DFT results

Calculations on a surface Ru atom (bonded to 9 Ru, and to I of the adsorbate; level with the adsorbate-free surface's top heavy atom; one of 3 alike) beside intact adsorbed EtI on bare (0001)-oriented ruthenium surface (coverage 0.99 per nm²) with r²SCAN ΔSCF on r²SCAN+rVV10 geometries (remark: its lab check passed, but had no case like this; at best metastable, as a reacted form is lower) yield a core-level Ru 3d5/2 binding energy (from the Fermi level, calibrated to one measured line) of 279.68 eV, a core-level Ru 3d5/2 binding-energy shift (relative to the substrate's own line) of -0.31 eV, an initial-state part of the Ru 3d5/2 shift (relative to the substrate's own line) of -0.28 eV and a final-state (screening) part of the Ru 3d5/2 shift (relative to the substrate's own line) of -0.03 eV.